When N-site B (next to 1 Hf and 5 Zr) in Hf3N5Zr2 (space group I4/mmm, tetragonal) (1 out of 25) is calculated with r2SCAN meta-GGA, the density of electronic states g(E) within roughly 0.4 eV on either side of the Fermi level is 0.308 states/eV per atom. We ran DFT (PBEsol) on a neutral Se vacancy (site 2 of 3) in Ge3S2Se3Sn2 (space group Cm, monoclinic) (30-atom supercell, elemental reference states) and found that its formation enthalpy is 2.29 eV.